DFT results

harmonic transition-state theory on RPBE//rev-vdW-DF2 gives bond scission in CH₃NH₂* yielding CH₃NH* + H* on hexagonal MoSi₂(101̄1) terminated by Si atoms a log10 of the forward rate coefficient in s⁻¹ at 200 °C of 4.5, a log10 of the forward rate coefficient in s⁻¹ at 300 °C of 6.0, a log10 of the forward rate coefficient in s⁻¹ at 400 °C of 7.1, a log10 of the site-normalized backward rate constant in s⁻¹ at unit coverages, 300 °C of 2.5 and a log10 of the fraction of gas-phase collisions with the surface that lead to reaction at 300 °C of -6.2.
harmonic transition-state theory on rev-vdW-DF2 gives loss of one H from SiHOC(CH₃)(CHC(CH₃)(O))* to form SiOC(CH₃)(CHC(CH₃)(O))* and H* on molybdenum (321) (remark: this method missed its lab check on barriers) a log10 of the forward rate coefficient in s⁻¹ at 200 °C of 13.0, a log10 of the forward rate coefficient in s⁻¹ at 300 °C of 13.1, a log10 of the forward rate coefficient in s⁻¹ at 400 °C of 13.1 and a log10 of the site-normalized backward rate constant in s⁻¹ at unit coverages, 300 °C of 7.5.
harmonic transition-state theory on RPBE//rev-vdW-DF2 predicts that the reaction Rh(acac)3* + H* → Rh(acac)2* + Hacac* on Rh(211) (Hacac: acetylacetone (enol), acac: acetylacetonate) (remark: the saddle is only one stage's, and another may be higher; DFT didn't follow the whole path) has a log10 of the forward rate constant in s⁻¹ at 200 °C, per site at unit coverages of -8.5, a log10 of the forward rate constant in s⁻¹ at 300 °C, per site at unit coverages of -4.8, a log10 of the forward rate constant in s⁻¹ at 400 °C, per site at unit coverages of -2.1 and a log10 of the site-normalized backward rate constant in s⁻¹ at unit coverages, 300 °C of -14.4.
harmonic transition-state theory on rev-vdW-DF2 gives the H-transfer step from adsorbed NHNH to the Ir(111) surface, NHNH* → NHN* + H* (remark: this method missed its lab check on barriers) a log10 of the forward rate coefficient in s⁻¹ at 200 °C of 5.4, a log10 of the forward rate coefficient in s⁻¹ at 300 °C of 6.8, a log10 of the forward rate coefficient in s⁻¹ at 400 °C of 7.7, a log10 of the site-normalized backward rate constant in s⁻¹ at unit coverages, 300 °C of 4.9 and a log10 of the fraction of gas-phase collisions with the surface that lead to reaction at 300 °C of 0.0.
harmonic transition-state theory on r²SCAN+rVV10//rev-vdW-DF2 gives Mo(NH₂)Cl₃* + H* → Mo(NH₂)Cl₂* + HCl* on the Mo/N-terminated β-Mo₂N(001) surface (remark: the same calculation in rev-vdW-DF2 missed its lab check on barriers; may include the slab's own magnetism; the program warned about an electronic state; only an estimate, as no saddle converged) a log10 of the forward rate constant in s⁻¹ at 200 °C, per site at unit coverages of -15.8, a log10 of the forward rate constant in s⁻¹ at 300 °C, per site at unit coverages of -10.6, a log10 of the forward rate constant in s⁻¹ at 400 °C, per site at unit coverages of -7.0 and a log10 of the site-normalized backward rate constant in s⁻¹ at unit coverages, 300 °C of 9.6.
harmonic transition-state theory on rev-vdW-DF2 gives *CH₃N(CH)CH₃ + *O → *CH₃N(C)CH₃ + *OH on Ru(0001) (remark: this method missed its lab check on barriers) a log10 of the forward rate constant in s⁻¹ at 200 °C, per site at unit coverages of 1.7, a log10 of the forward rate constant in s⁻¹ at 300 °C, per site at unit coverages of 3.8, a log10 of the forward rate constant in s⁻¹ at 400 °C, per site at unit coverages of 5.3 and a log10 of the site-normalized backward rate constant in s⁻¹ at unit coverages, 300 °C of 3.4.
harmonic transition-state theory on optB88-vdW//rev-vdW-DF2 predicts that the reaction CH3C(CH2)N* + O* → CH3C(CH)N* + OH* on W(110) (remark: the same calculation in rev-vdW-DF2 missed its lab check on barriers) has a log10 of the forward rate constant in s⁻¹ at 200 °C, per site at unit coverages of 0.3, a log10 of the forward rate constant in s⁻¹ at 300 °C, per site at unit coverages of 2.5, a log10 of the forward rate constant in s⁻¹ at 400 °C, per site at unit coverages of 4.1 and a log10 of the site-normalized backward rate constant in s⁻¹ at unit coverages, 300 °C of 8.7.
harmonic transition-state theory on RPBE//rev-vdW-DF2 gives the step H₂O* + Cl* → HCl* + OH* on NbSi₂(101̄2) with Si termination a log10 of the forward rate constant in s⁻¹ at 200 °C, per site at unit coverages of 4.6, a log10 of the forward rate constant in s⁻¹ at 300 °C, per site at unit coverages of 5.7, a log10 of the forward rate constant in s⁻¹ at 400 °C, per site at unit coverages of 6.6 and a log10 of the site-normalized backward rate constant in s⁻¹ at unit coverages, 300 °C of 7.4.
harmonic transition-state theory on RPBE//rev-vdW-DF2 gives the H-transfer step from adsorbed CH₃NC(CH₃)NCH to the Cu(111) surface, CH₃NC(CH₃)NCH* → CH₃NC(CH₃)NC* + H* a log10 of the forward rate coefficient in s⁻¹ at 200 °C of 6.5, a log10 of the forward rate coefficient in s⁻¹ at 300 °C of 7.8, a log10 of the forward rate coefficient in s⁻¹ at 400 °C of 8.7 and a log10 of the site-normalized backward rate constant in s⁻¹ at unit coverages, 300 °C of 6.4.
harmonic transition-state theory on r²SCAN+rVV10//rev-vdW-DF2 gives the reaction SiH* → H* + Si* on Si/Ti-terminated C54-TiSi2(131) (axes a < b < c) (remark: the same calculation in rev-vdW-DF2 missed its lab check on barriers) a log10 of the forward rate coefficient in s⁻¹ at 200 °C of 11.2, a log10 of the forward rate coefficient in s⁻¹ at 300 °C of 11.6, a log10 of the forward rate coefficient in s⁻¹ at 400 °C of 11.8 and a log10 of the site-normalized backward rate constant in s⁻¹ at unit coverages, 300 °C of 11.1.
harmonic transition-state theory on rev-vdW-DF2 gives the reaction Al(CH3CH(CH2)CH3)Cl* → AlCl* + CH3CH(CH2)CH3* on Al-terminated Al3Ta(110) (remark: this method missed its lab check on barriers; no saddle, and the path may rise further) a log10 of the forward rate coefficient in s⁻¹ at 200 °C of 5.8, a log10 of the forward rate coefficient in s⁻¹ at 300 °C of 6.9, a log10 of the forward rate coefficient in s⁻¹ at 400 °C of 7.8 and a log10 of the site-normalized backward rate constant in s⁻¹ at unit coverages, 300 °C of 12.6.